{"compound": "(101) surface of α-cristobalite SiO2 with 4.9 Q³ silanols/nm²", "system": "band of the bend of CH bonded to two C and Hf (the 3rd highest in wavenumber of 4 such; 6 modes per cell) at the reacting site after the step O-H* + Hf(MeCp)2Me(OMe) → O-Hf(MeCp)2Me* + MeOH, cell area 1.6 nm²", "method": "r2SCAN+rVV10", "remark": "such values missed their lab check in r2SCAN+rVV10; the product may have lower forms", "position of the band's lowest-lying mode in the harmonic approximation [cm-1]": 861, "ν̃_harm of the band's highest-wavenumber component [cm-1]": 953, "vibrational wavenumber (harmonic, probing field normal to the surface) [cm-1]": 894, "harmonic wavenumber for an electric field parallel to the surface [cm-1]": 880}